Calculated properties

Q: What does rev-vdW-DF2 give for the elementary step AlHCl* → AlCl* + H* at the Al/Sc-terminated (111) surface of Al3Sc (remark: this method puts whole depositions too far uphill)?
A: The ΔE_rxn (species adsorbed separately) is -0.11 eV.

Q: What does r2SCAN+rVV10 give for Gd-doped monoclinic ZrO2 (P21/c) with Gd on 6.25% of cation sites and charge-compensating vacancies on 1.56% of O sites (on a (001) polar-phase template at 0% epitaxial strain, in its own energetically favored orientation, one Zr30Gd2O63 quasirandom configuration)?
A: The effective coordination number (ECN) of Gd is 6.8, the mean bond distance of Gd to its bonded neighbours is 2.295 Å, the effective coordination number (ECN) of Zr is 6.6, the mean bond distance of Zr to its bonded neighbours is 2.137 Å, the effective coordination number (ECN) of O is 3.4 and the mean bond distance of O to its bonded neighbours is 2.143 Å.

Q: What does harmonic transition-state theory on optB88-vdW//rev-vdW-DF2 give for the dissociation of adsorbed SiHCl2 into adsorbed SiHCl and Cl on Ir(111) (remark: the same calculation in rev-vdW-DF2 missed its lab check on barriers)?
A: The base-10 logarithm of the forward reaction rate constant in s⁻¹ at 200 °C is 8.4, the base-10 logarithm of the forward reaction rate constant in s⁻¹ at 300 °C is 9.1, the base-10 logarithm of the forward reaction rate constant in s⁻¹ at 400 °C is 9.6 and the log10 of the reverse rate coefficient in s⁻¹ per surface site at 300 °C, for unit coverages of the reacting species is 6.7.

Q: What does LAK give for AuCu3-type YIn3 (Pm-3m) (relaxed using the r2SCAN functional)?
A: The ρ₀λ product (constant mean free path approximation) is 11.7 ×10⁻¹⁶ Ω m².

Q: What does scalar-relativistic ωB97M-V give for an isolated pair of neutral Al and Y atoms (lowest electronic state found, head-on collision, by centre-of-mass energy) (remark: not checked against measurements)?
A: The internuclear separation at closest approach for E = 1 eV is 2.146 Å, the internuclear separation at closest approach for E = 3 eV is 1.926 Å, the internuclear separation at closest approach for E = 10 eV is 1.606 Å, the internuclear separation at closest approach for E = 30 eV is 1.326 Å, the internuclear separation at closest approach for E = 100 eV is 1.020 Å and the internuclear separation at closest approach for E = 300 eV is 0.735 Å.

Task: estimate the r2SCAN+rVV10//rev-vdW-DF2 result for Al(iPr-amd)(CH3)2 adsorbed on Al/Co-terminated CoAl(110) (iPr-amd: N,N'-diisopropylacetamidinate) (remark: the same calculation in rev-vdW-DF2 missed its lab check; the slab's lower magnetic state isn't used).
Answer: E_ads (negative if bound) -1.60 eV and E_f (vs. Al(s), CH4(g), NH3(g), H2(g)) 6.05 eV

Q: What does transition-state theory on ωB97M-V//r2SCAN+rVV10 give for 1-hexene adsorbed on amorphous SiO2 with 4.1 OH per nm² (1.45 nm² cell, gas at 10 Pa) (remark: not checked against measurements; one patch of a glass that a learned potential made; the slab has a lower form)?
A: The log10(equilibrium coverage) of the molecularly adsorbed species at 250 °C, as a fraction of sites and with reactions neglected is -5.8.

Q: What does scalar-relativistic Hartree-Fock give for the Ar + Rh system (two neutral atoms in free space) (collision treated classically, repulsive wall only, lowest state found, as a function of relative translational energy) (remark: not checked against measurements)?
A: The transport cross section at 100 eV is 3.95 Å², the transport cross section at 300 eV is 2.40 Å², the transport cross section at 1000 eV is 1.29 Å² and the transport cross section at 3000 eV is 0.630 Å².

Q: What does GGA-PBEsol give for substitutional Rh (RhCo) in α-cobalt metal (remark: the same calculation in RPBE missed its lab check)?
A: The lowest eigenvalue of the elastic dipole tensor (positive for lattice expansion) is 6.3 eV, the second-largest principal component of the elastic dipole tensor (positive if the defect expands the lattice) is 6.6 eV and the largest principal value of the elastic dipole tensor (positive for lattice expansion) is 6.6 eV.

Q: What does transition-state theory on r2SCAN+rVV10 give for SiH3Cl adsorbed on amorphous Si2N2O with surface coverages of 1.7 nm⁻² for NH2, 3.4 nm⁻² for OH and 3.4 nm⁻² for NH (surface cell area 1.18 nm², p = 10 Pa) (remark: not checked against measurements; one patch of a glass that a learned potential made; the slab has a lower form)?
A: The log10(equilibrium coverage) of the molecularly adsorbed species at 250 °C, as a fraction of sites and with reactions neglected is -8.1.

Q: What does HSE give for Be on Si's site in 4H-SiC (P63mc) (in its lowest form at each charge) (remark: not checked against measurements)?
A: The formation enthalpy change ΔHf of the defect (q = -2, EF = E_VBM) at -1.5% hydrostatic volumetric strain is -14 meV, the formation enthalpy change ΔHf of the defect (q = -2, EF = E_VBM) at +1.5% hydrostatic volumetric strain is 8 meV, the strain-induced shift in formation energy under -2% in-plane biaxial strain on (001), q = -2, EF = E_VBM is -212 meV, the strain-induced shift in formation energy under +2% in-plane biaxial strain on (001), q = -2, EF = E_VBM is -188 meV, the formation energy at -1% strain under [100] uniaxial stress relative to the unstrained crystal, charge state -2, energetically most favourable orientation, Fermi level at the valence band maximum is -143 meV and the formation energy at +1% strain under [100] uniaxial stress relative to the unstrained crystal, charge state -2, energetically most favourable orientation, Fermi level at the valence band maximum is -71 meV.

Q: What does r²SCAN give for a Zn atom (bonded to 4 O; 2.85 Å from the defect) at interstitial H (charge +1; as a hydroxyl; nearest metals Ga at 2.4 Å, Zn at 2.5 Å, Ga at 2.7 Å, Ga at 2.8 Å and Zn at 2.8 Å) in amorphous Ga-Zn-O with Ga:Zn = 2:1 (remark: such values missed their lab check; a learned potential made the glass)?
A: The C_Q(⁶⁷Zn) is 32.9 MHz and the quadrupole asymmetry parameter η is 0.24.

Q: What does rev-vdW-DF2 give for CN adlayer on the Ru(0001) surface (1.02 nm² of surface per periodic cell)?
A: The work function at a coverage of 8.8 per nm² is 7.38 eV, the average QTAIM (Bader) charge per adsorbate at 8.8 nm⁻² is -0.48 e, the work function at a coverage of 9.8 per nm² is 7.75 eV, the average QTAIM (Bader) charge per adsorbate at 9.8 nm⁻² is -0.46 e, the work function at a coverage of 13.8 per nm² is 8.46 eV and the average QTAIM (Bader) charge per adsorbate at 13.8 nm⁻² is -0.37 e.

Q: What does RPBE//r2SCAN+rVV10 give for the etch step (*Si)2GeF2 + F2(g) → (*Si)GeF3 + *SiF (F2 breaking the Ge-Si back bond; once the site has reacted with 1 F2; Ge in place of the reacting Si atom) on mono-F-terminated Si(100)-(2×1) (one F bonded to each dimer atom) (simulation cell with a 1.18 nm² cross-section parallel to the surface) (remark: not checked against measurements; a ligand bridges two atoms, which the equation doesn't show; other bonds change too)?
A: The reaction energy referenced to the separated reactants is -4.92 eV.

Q: What does r2SCAN+rVV10//rev-vdW-DF2 give for NH adsorbed on a (110) molybdenum surface already carrying 12.5 NH per square nanometer (1.12 nm² of surface per periodic cell) (remark: the same calculation in rev-vdW-DF2 missed its lab check on clean surfaces; the layer rearranges into a higher form than its reference, and a lower one may exist)?
A: The ΔE_form (ref. NH3(g) and H2(g)) is -0.57 eV and the adsorption energy difference from the bare surface (positive if weaker) is 0.95 eV.

Q: What does one-shot HSE06 on r2SCAN+rVV10 orbitals and geometries give for bulk cubic P-43m ZrO2 (remark: not checked against measurements)?
A: The relative energy ΔE referenced to monoclinic P21/c bulk is 126.6 meV per cation.